First-principles data

Crystal & Symmetry & Case & Method & Remark & Result & experimental value \\
\hline
HfZr2TiO8 & Imm2 & - & LDA & doubtful: it includes the strain energy of another functional's geometry & energy of mixing from Hf3TiO8 and Zr3TiO8 in the Immm structure -0.693 meV/atom & - \\
tetragonal barium titanate & P4mm & Sr atom occupying a Ba lattice site (Sr_Ba), 12.5% Sr doping & optB88-vdW & - & theoretical widest gap near the Fermi level 1.737 eV; theoretical gap between filled and empty levels 1.737 eV & undoped BaTiO3 (tetragonal, P4mm): band gap 3.2 eV \\